Relaxed structures from a DFT study of Na on Zn's site next to a vacancy of Zn in ZnS (F-43m)

They can include metastable forms and reference structures, such as a clean host or a free molecule. Learned potentials proposed many of the starting structures, and made any amorphous part.

A periodic cell (NaS128Zn126, charge -3), relaxed in DD-r2SCAN (18.4% exact exchange):
255
Lattice="-10.7866 10.7866 10.7866 10.7866 -10.7866 10.7866 10.7866 10.7866 -10.7866" pbc="T T T"
S 9.358 9.358 -9.358
Zn 8.094 10.763 -8.095
S 9.437 6.716 -6.717
S 6.718 9.439 -6.718
Zn 8.087 8.085 -5.402
Zn 5.384 10.787 -5.384
S 9.441 9.44 -4.054
S 4.05 14.822 -4.051
S 14.826 4.048 -4.047
S 6.741 6.741 -4.046
S 12.137 6.742 -4.046
S 4.036 9.439 -4.037
S 6.742 12.135 -4.044
Zn 10.775 2.688 -2.688
Zn 2.691 5.352 -2.692
Zn 8.085 5.388 -2.695
Zn 13.481 5.395 -2.697
Zn 5.391 8.081 -2.697
Zn 10.788 8.094 -2.704
Zn 2.691 10.788 -2.692
Zn 8.094 10.785 -2.704
Zn 5.394 13.49 -2.699
Zn 2.705 16.216 -2.705
Zn 5.327 2.637 -2.639
S 6.747 4.054 -1.358
S 4.045 6.741 -1.353
S 9.444 6.747 -1.353
S 6.744 9.439 -1.352
S 1.35 14.839 -1.351
S 14.838 1.349 -1.35
S 1.347 4.039 -1.348
S 12.133 4.043 -1.348
S 14.812 6.758 -1.346
S 1.347 9.434 -1.348
S 4.044 12.136 -1.347
S 6.764 14.806 -1.345
Zn 2.641 18.895 -0.106
Zn 2.77 2.666 -0.023
Zn 8.057 2.691 -0.002
Zn 13.489 2.694 -0.003
Zn 0.011 5.358 -0.012
Zn 5.409 5.395 -0.005
Zn 10.783 5.394 0.004
Zn 2.696 8.073 -0.002
Zn 8.101 8.098 0.002
Zn 0.002 10.786 -0.003
Zn 5.393 10.786 -0.001
Zn 2.694 13.5 -0.005
Zn 0.002 16.212 -0.003
S 14.84 -1.346 1.344
S 6.733 1.339 1.349
S 12.135 1.34 1.339
S 9.432 4.04 1.342
S 14.825 4.045 1.348
S 6.754 6.756 1.346
S -1.343 9.439 1.342
S 4.042 9.435 1.346
S 1.346 12.138 1.344
S -1.348 14.834 1.347
S 17.53 1.358 1.352
S -1.357 4.051 1.356
S 4.077 4.094 1.364
S 1.343 6.74 1.35
S 12.127 6.742 1.352
S 9.443 9.439 1.354
S 6.743 12.126 1.35
S 4.051 14.823 1.352
S 1.356 17.52 1.357
S 1.472 1.488 1.47
Zn 2.718 0.021 2.675
Zn 8.071 0.003 2.685
Zn 13.49 -0.002 2.691
Zn 0.032 2.716 2.704
Zn 5.389 2.699 2.681
Zn 10.778 2.685 2.683
Zn 16.188 2.696 2.692
Zn -2.695 5.391 2.694
Zn 2.703 5.391 2.698
Zn 8.09 5.396 2.696
Zn 13.485 5.398 2.705
Zn -0.003 8.082 2.696
Zn 5.399 8.089 2.699
Zn 10.801 8.104 2.729
Zn -2.695 10.787 2.694
Zn 2.688 10.783 2.689
Zn 8.101 10.79 2.715
Zn -0.004 13.49 2.696
Zn 5.395 13.482 2.697
Zn -2.701 16.181 2.7
Zn 2.692 16.188 2.685
Zn -0.02 18.868 2.685
S 9.44 -4.031 4.032
S 14.831 -4.045 4.045
S 1.353 -1.35 4.036
S 6.741 -1.355 4.043
S 12.138 -1.347 4.042
S 9.436 1.339 4.043
S 14.829 1.348 4.044
S -1.353 1.358 4.043
S -4.048 4.047 4.047
S 6.745 4.046 4.047
S 12.131 4.02 4.021
S 9.433 6.735 4.04
S 14.825 6.736 4.039
S -4.027 9.446 4.026
S 1.342 9.439 4.047
S 6.742 9.432 4.045
S -1.347 12.14 4.044
S 4.033 12.131 4.035
S -4.046 14.829 4.046
S 1.353 14.826 4.048
S 4.079 1.353 4.075
S 1.351 4.09 4.087
S -1.354 6.749 4.051
S 4.046 6.754 4.054
S 12.13 9.436 4.066
S 9.437 12.126 4.052
Zn 2.69 -2.691 5.375
Zn 8.087 -2.697 5.387
Zn 13.482 -2.706 5.395
Zn 0.004 0 5.362
Zn 5.406 -0.002 5.398
Zn 10.786 -0.001 5.393
Zn -2.693 2.696 5.385
Zn 2.703 2.699 5.378
Zn 8.089 2.695 5.391
Zn 13.485 2.703 5.391
Zn -5.395 5.412 5.395
Zn -0.007 5.414 5.412
Zn 5.398 5.396 5.393
Zn 10.796 5.381 5.377
Zn -2.721 8.092 5.398
Zn 2.695 8.094 5.399
Zn 8.119 8.106 5.415
Zn -5.433 10.732 5.432
Zn -0.014 10.785 5.398
Zn 5.388 10.785 5.38
Zn -2.718 13.471 5.408
Zn 2.695 13.48 5.394
Zn -5.408 16.16 5.407
Zn -0.001 16.166 5.401
S 9.422 -6.693 6.708
S 6.732 -4.033 6.74
S 12.139 -4.046 6.74
S 9.44 -1.352 6.744
S 4.043 -1.348 6.741
S 1.349 1.349 6.734
S 12.133 1.349 6.742
S -1.349 4.045 6.747
S 4.046 4.048 6.747
S 9.434 4.037 6.735
S -4.04 6.736 6.748
S 6.742 6.74 6.738
S 12.138 6.69 6.688
S -1.36 9.443 6.747
S 4.045 9.438 6.743
S -6.747 9.474 6.746
S -4.055 12.141 6.738
S 1.346 12.132 6.745
S 6.711 12.14 6.707
S -6.74 14.826 6.739
S -1.347 14.823 6.747
S 6.751 1.344 6.753
S 1.345 6.759 6.76
S 9.448 9.422 6.753
Zn -5.472 8.142 8.042
Zn 8.088 -5.396 8.083
Zn 5.387 -2.693 8.091
Zn 10.787 -2.714 8.089
Zn 2.693 0.002 8.083
Zn 8.097 -0.003 8.098
Zn 0.002 2.694 8.083
Zn 5.392 2.694 8.091
Zn 10.791 2.713 8.092
Zn -2.706 5.398 8.087
Zn 2.696 5.395 8.092
Zn 8.1 5.402 8.094
Zn -0.018 8.102 8.099
Zn 5.411 8.096 8.095
Zn 10.892 8.108 8.144
Zn -2.748 10.785 8.094
Zn 2.703 10.789 8.092
Zn 8.11 10.807 8.067
Zn 5.407 13.486 8.083
S -9.173 9.336 9.172
S 9.316 -9.299 9.314
S 6.699 -6.697 9.435
S 9.435 -4.046 9.442
S 1.345 -1.344 9.437
S 6.739 -1.347 9.443
S -1.34 1.34 9.437
S 4.041 1.345 9.439
S 9.442 1.352 9.439
S 1.347 4.043 9.44
S 6.738 4.039 9.433
S -6.689 6.69 9.435
S -1.353 6.742 9.445
S 4.046 6.742 9.435
S 9.428 6.733 9.43
S -4.067 9.436 9.442
S 1.349 9.443 9.44
S 6.75 9.436 9.432
S -6.788 12.118 9.409
S -1.361 12.131 9.438
Na -10.646 10.753 10.645
Zn -5.488 10.832 10.728
Zn 8.082 -8.071 10.754
Zn 5.374 -5.373 10.793
Zn 2.687 -2.685 10.803
Zn 8.09 -2.705 10.789
Zn 0.005 0.001 10.801
Zn 5.387 -0.002 10.8
Zn -2.684 2.685 10.794
Zn 2.687 2.687 10.798
Zn 8.09 2.704 10.79
Zn -5.378 5.381 10.776
Zn -0.005 5.394 10.79
Zn 5.385 5.38 10.787
Zn -2.73 8.104 10.772
Zn 2.704 8.094 10.785
Zn 8.101 8.081 10.806
Zn -0.015 10.787 10.78
Zn 5.424 10.787 10.782
S 6.735 -4.038 12.139
S 4.039 -1.343 12.145
S 1.348 1.344 12.147
S 6.742 1.353 12.133
S -1.343 4.04 12.14
S 4.039 4.037 12.133
S -4.041 6.735 12.139
S 1.352 6.747 12.129
S 6.716 6.716 12.136
S -6.754 9.422 12.125
S -1.354 9.438 12.129
Zn 5.388 -2.694 13.507
Zn 2.692 -0.001 13.534
Zn 0.001 2.691 13.515
Zn 5.377 2.684 13.504
Zn -2.697 5.396 13.482
Zn 2.694 5.388 13.487
Zn -5.416 8.106 13.453
Zn -0.003 8.098 13.471
Zn 5.401 8.085 13.485
S 4.047 1.355 14.841
S -4.048 4.046 14.827
S 1.357 4.053 14.825
S -6.739 6.74 14.831
Zn 2.638 2.637 16.246
Zn -2.682 2.699 16.184
Zn -5.394 5.397 16.174
Zn 0.004 5.394 16.163
Zn 2.744 -2.645 16.257
Zn 0.058 0.045 16.274
S 1.377 1.332 17.574
Zn 0.022 2.666 18.802

A periodic cell (NaS128Zn126, charge -1), relaxed in r2SCAN:
255
Lattice="-10.7804 10.7804 10.7804 10.7804 -10.7804 10.7804 10.7804 10.7804 -10.7804" pbc="T T T"
S 9.442 9.445 -9.441
Zn 10.791 8.096 -8.088
S 9.433 6.756 -6.748
S 6.744 9.444 -6.744
S 9.439 12.119 -6.737
S 6.752 14.806 -6.739
Zn 5.43 5.428 -5.396
Zn 10.768 5.403 -5.393
Zn 8.099 8.112 -5.388
Zn 5.392 10.781 -5.387
S 12.109 6.755 -4.05
S 4.156 4.105 -3.977
S 9.432 4.053 -4.039
S 14.768 4.078 -4.05
S 6.768 6.769 -4.032
S 4.047 9.433 -4.039
S 9.44 9.451 -4.037
S 6.742 12.119 -4.037
S 4.068 14.808 -4.047
Zn 5.439 2.69 -2.665
Zn 10.768 2.701 -2.683
Zn 2.707 5.398 -2.692
Zn 8.096 5.408 -2.682
Zn 13.442 5.418 -2.69
Zn 5.4 8.097 -2.683
Zn 10.779 8.102 -2.685
Zn 2.704 10.78 -2.692
Zn 8.1 10.795 -2.669
Zn 5.412 13.469 -2.677
Zn 2.739 16.161 -2.716
Zn 16.029 2.77 -2.608
S 1.357 4.044 -1.353
S 14.829 6.729 -1.359
S 4.075 1.342 -1.341
S 9.435 1.346 -1.331
S 14.757 1.343 -1.3
S 6.774 4.049 -1.323
S 17.504 4.048 -1.344
S 12.114 4.051 -1.338
S 4.049 6.749 -1.338
S 9.434 6.756 -1.331
S 6.741 9.443 -1.331
S 12.131 9.423 -1.345
S 4.049 12.127 -1.335
S 6.749 14.796 -1.319
Zn 5.416 0.001 0.003
Zn 10.768 -0.013 0.022
Zn 2.707 2.692 -0.026
Zn 8.106 2.701 0.029
Zn 13.436 2.708 0.041
Zn 18.872 2.681 -0.035
Zn 5.391 5.382 -0.006
Zn 10.782 5.41 0.015
Zn 2.661 8.081 -0.027
Zn 8.094 8.108 0.026
Zn 5.406 10.79 0.028
Zn 2.7 13.482 -0.001
Zn 0.008 16.168 0.003
S 1.351 1.34 1.325
S 17.523 1.345 1.33
S 4.041 4.035 1.344
S 1.333 6.729 1.34
S 6.724 6.735 1.343
S 12.137 6.744 1.346
S 3.987 9.44 1.312
S 1.327 12.141 1.331
S 1.357 17.534 1.331
S 9.435 -1.366 1.368
S 4.068 -1.342 1.363
S 6.752 1.35 1.365
S 12.109 1.344 1.375
S 14.822 4.046 1.355
S 9.44 4.062 1.373
S 9.425 9.447 1.385
S 6.764 12.111 1.397
S 4.048 14.818 1.353
Zn 5.248 7.999 2.62
Zn 16.177 -2.688 2.69
Zn 2.7 0.008 2.69
Zn 8.095 -0.011 2.706
Zn 13.482 -0.012 2.694
Zn 18.866 0.009 2.692
Zn -0.001 2.674 2.682
Zn 5.396 2.703 2.699
Zn 10.78 2.708 2.717
Zn 16.176 2.692 2.688
Zn -2.675 5.362 2.689
Zn 2.655 5.35 2.683
Zn 8.092 5.426 2.71
Zn 13.487 5.417 2.699
Zn -0.012 8.074 2.69
Zn 10.857 8.153 2.728
Zn 7.948 10.629 2.747
Zn 2.658 10.779 2.682
Zn -0.013 13.482 2.689
Zn 5.394 13.461 2.71
Zn 2.7 16.172 2.689
S 14.852 -4.029 4.037
S 12.141 -1.36 4.043
S 1.358 -1.343 4.04
S 14.826 1.347 4.038
S 4.046 1.353 4.044
S 1.328 4.015 4.047
S 6.742 4.061 4.046
S -1.346 6.721 4.045
S 3.977 6.69 4.048
S 9.427 6.798 4.046
S -4.022 9.43 4.047
S 1.328 9.427 4.041
S 6.488 9.353 3.997
S -1.349 12.131 4.04
S 3.983 12.143 4.028
S -4.029 14.834 4.033
S 1.327 14.84 4.03
S 4.048 17.507 4.044
S 6.742 -1.353 4.052
S 9.439 1.348 4.052
S 12.131 4.066 4.051
S 6.764 14.774 4.06
S 9.063 11.488 4.683
Zn 7.989 8.17 5.285
Zn 2.704 -2.698 5.391
Zn 8.1 -2.721 5.376
Zn 13.485 -2.717 5.394
Zn 0.017 0.007 5.401
Zn 5.392 -0.003 5.39
Zn 10.797 -0.01 5.384
Zn -2.686 2.685 5.402
Zn 2.701 2.697 5.403
Zn 8.085 2.698 5.382
Zn 13.48 2.701 5.383
Zn -5.365 5.388 5.39
Zn -0.012 5.368 5.403
Zn 5.392 5.409 5.391
Zn 10.753 5.417 5.368
Zn -2.689 8.076 5.399
Zn 2.651 8.063 5.396
Zn -0.015 10.775 5.396
Zn 5.275 10.778 5.393
Zn -2.697 13.485 5.391
Zn 2.658 13.489 5.392
Zn 5.406 16.143 5.381
Zn 7.948 13.425 5.542
S 9.218 9.999 6.172
S 6.741 -4.058 6.728
S 12.131 -4.045 6.748
S 4.047 -1.35 6.738
S 9.44 -1.353 6.72
S 6.744 1.354 6.727
S 12.139 1.35 6.734
S 4.051 4.058 6.74
S 9.442 4.051 6.726
S 12.18 6.745 6.679
S 6.762 6.789 6.719
S -6.701 9.435 6.737
S -4.022 12.124 6.741
S 1.328 12.13 6.744
S 1.36 1.348 6.75
S -1.346 4.022 6.757
S -4.022 6.721 6.753
S 1.327 6.716 6.754
S -1.341 9.417 6.754
S 3.98 9.413 6.759
S 6.488 12.174 6.818
Zn 8.083 5.397 8.043
Zn 7.989 10.886 8.001
Zn 8.094 -5.416 8.063
Zn 5.4 -2.706 8.074
Zn 10.779 -2.705 8.069
Zn 2.704 -0.003 8.108
Zn 8.099 -0.002 8.059
Zn 0.01 2.684 8.126
Zn 5.396 2.7 8.079
Zn 10.791 2.698 8.076
Zn -2.685 5.37 8.122
Zn 2.678 5.373 8.112
Zn -5.37 8.089 8.082
Zn -0.018 8.051 8.12
Zn 5.373 8.09 8.081
Zn -2.689 10.772 8.095
Zn 2.651 10.775 8.108
Zn 11.118 7.846 8.325
S 9.434 -4.059 9.415
S 6.768 -1.358 9.402
S 12.109 -1.339 9.416
S 4.071 1.353 9.42
S 9.433 1.359 9.415
S 6.751 4.069 9.413
S 12.137 4.06 9.418
S -6.725 6.737 9.434
S 4.044 6.741 9.43
S 9.436 6.768 9.403
S -9.38 9.492 9.426
S 6.762 9.453 9.382
S 9.427 12.125 9.373
S -1.342 1.341 9.459
S 1.356 4.03 9.46
S -1.333 6.696 9.475
S -4.022 9.418 9.45
S 1.327 9.417 9.455
Zn 5.43 0.007 10.743
Zn 5.391 -5.383 10.789
Zn 10.782 -5.405 10.762
Zn 2.707 -2.697 10.773
Zn 8.096 -2.707 10.763
Zn 0.043 0.03 10.828
Zn 10.768 0.003 10.768
Zn 2.685 2.655 10.822
Zn 8.081 2.704 10.764
Zn -5.367 5.383 10.788
Zn 5.383 5.389 10.782
Zn -2.685 8.05 10.801
Zn -8.042 8.107 10.791
Zn 2.678 8.059 10.798
Zn 8.083 8.128 10.774
Zn 5.392 10.78 10.762
Zn 10.753 10.803 10.755
Zn -2.618 2.735 10.862
Zn -0.045 5.283 10.888
S 9.44 -6.762 12.109
S 6.774 -4.067 12.122
S 4.156 -1.412 12.066
S 9.432 -1.351 12.118
S 1.423 1.285 12.121
S 6.752 1.358 12.118
S 4.058 4.048 12.123
S 9.43 4.059 12.112
S 1.356 6.711 12.141
S 6.751 6.758 12.103
S 4.051 9.431 12.113
S -1.273 3.923 12.248
S -4.031 6.71 12.156
Zn 2.785 -0.104 13.368
Zn -2.618 5.309 13.436
Zn 5.439 -2.725 13.481
Zn 8.084 0 13.467
Zn 5.376 2.691 13.481
Zn 2.685 5.349 13.516
Zn 8.081 5.407 13.467
Zn 0.01 8.046 13.487
Zn -5.369 8.067 13.483
Na 0.659 1.481 14.691
S 4.075 -4.049 14.829
S 1.398 -1.292 14.787
S 4.044 1.353 14.818
S -1.342 6.712 14.831
S 1.423 4.05 14.887
Zn 2.72 -2.591 16.084
Zn 5.389 0.022 16.149
Zn 0.043 5.343 16.141
Zn 2.785 2.803 16.275
S 1.398 1.384 17.463
S -1.356 4.006 17.505
Zn 2.72 0.087 18.763
Zn 0.077 2.662 18.798
